{"formula": "Nb3Si5C4Ge4", "sg": "Pm", "xc": "PBEsol", "mean distance from the Nb site to its first shell of neighbours [Å]": 2.218}